Calculated properties

Formula, Symmetry, System, Method, Remark, Result
CdInAlGeP₄, No. 82, Si incorporated on the Al sublattice, "r²SCAN, against HSE06's band edges", -, "dopant donor ionization energy E_C − E_D 0.21 eV; min(E_T − E_V, E_C − E_T) for the deepest defect level 0.21 eV"
Ti₂IrPtGe₂, No. 115, -, "a learned potential, on slabs that it relaxed and DFT didn't", -, "Wulff-averaged surface energy from slabs optimized by a machine learning interatomic potential without DFT relaxation 2.05 J/m^2; fractional contribution of the dominant facet family to the Wulff surface area, using MLFF-relaxed rather than DFT-relaxed slabs 50 %; equilibrium crystal shape (ECS) flatness (slabs relaxed by ML potential, not DFT) 1.02; elongation of the Wulff construction from slabs optimized with a machine learning interatomic potential but not with DFT 1; Wulff shape sphericity (MLIP-relaxed slabs, no DFT relaxation) 0.96"
β-indium monoselenide, No. 194, -, vdW-DF3-opt2, -, average volume per atom 29.7 A^3/atom
rubidium sesquioxide, No. 1, -, r²SCAN+rVV10, the magnetic order is undecided, maximum local magnetic moment 0.25 μ_B; saturation magnetization 0.12 T; spin polarization ratio at the Fermi energy (absolute value) 100 %; E(lowest non-FM order) − E(FM) 4 meV per magnetic atom
Tm₄RuPt₁₁, No. 83, -, r2SCAN, 4f moments left out, net spin moment 0.00 μB/atom
RbCu2Ga3O6, R-3m, -, r2SCAN, -, modulus of rigidity (G) 63 GPa; modulus of elasticity in tension 167 GPa
Pr₂ScNbO₇, No. 74, -, HSE06, 4f levels left out, calculated E_gap 4.20 eV
Ga₈Al₇Ge₂SiAs₁₄, No. 42, (100) face, RPBE, "on the Ga2Al2GeAs3 side of (100), N next to Al, H to Ge", RPBE energy barrier for NH₃ dissociation from the molecularly adsorbed state 1.02 eV; RPBE energy of the NH₃ dissociation transition state relative to the gas-phase molecule and clean surface -0.06 eV; RPBE energy of NH₃ fragments coadsorbed on neighboring sites -0.43 eV
ThCr2Si2-type BaZn₂P₂, -, (103) face, r2SCAN, -, surface formation energy 0.53 J/m^2
ordered In₀.₂₅Al₀.₇₅N, No. 31, neutral missing N atom, r2SCAN, unsure, M_tot(with vacancy) − M_tot(pristine) 0.00 μ_B
Sr₃Pb₄Cu₂S₈, No. 2, -, HSE06, -, calculated minimum direct energy gap 1.78 eV
LaGdSiO₅, No. 14, -, "r²SCAN+U, at the excited state's structure", -, E_CBM − E(Ce³⁺ 5d) 0.73 eV
NaSr₂Ti₃ON₅, No. 129, -, r2SCAN, -, modulus of rigidity (G) 42 GPa; modulus of elasticity in tension 112 GPa
Sc₂CI₂, No. 164, (0001) face, r²SCAN+D4, -, valence band maximum below the vacuum level 4.86 eV
Cs₄CaIn₂As₄, No. 49, -, r2SCAN, -, average volume per atom 39.2 A^3/atom
WSi₂P₄, No. 160, neutral missing P atom, r²SCAN with the RPA's correction, -, energy to create a vacancy of the most electronegative constituent (RPA-corrected) 3.08 eV